Computed values

Formula, System, Theory, Remark, "Infrared intensity (per cell, field normal to the surface) [km/mol]"
hydroxylated (101) face of α-cristobalite SiO2 with 4.9 OH nm⁻² present as single silanols, "band of the Si-O stretch of O bonded to Si and Zr (one mode per cell) at the reacting site after the step Zr-O-H* + Hf(NMe2)4 → Zr-O-Hf(NMe2)3* + HNMe2 (earlier: ZrCl4 binds at O-H and loses Cl as HCl, then H2O replaces the grafted group's Cl with OH, releasing HCl (three times)), computational cell 1.6 nm² in area", r2SCAN+rVV10, not checked against measurements; the product may have lower forms, 320
H-terminated Si(100)-(2×1) (one H per dimer atom), "band of the wag of H bonded to Ru and Si (one mode per cell) at the reacting site after the step Si-H* + Ru(EtCp)(dmpd) → Si-Ru(EtCp)* + Hdmpd (dmpd = 2,4-dimethylpentadienyl), computational cell 1.2 nm² in area", DFT-PBEsol, not checked against measurements; the product may have lower forms, 3.0
β-Si3N4(0001) with 6.0 NH2 and 6.0 NH per nm², "band of the symmetric C-H stretch of CH2 bonded to two C (one mode per cell) at the reacting site after the step N-H* + Ru(EtCp)(dmpd) → N-Ru(EtCp)* + Hdmpd (dmpd = 2,4-dimethylpentadienyl), 1.5 nm² cell", DFT-PBEsol, not checked against measurements; the product may have lower forms, 14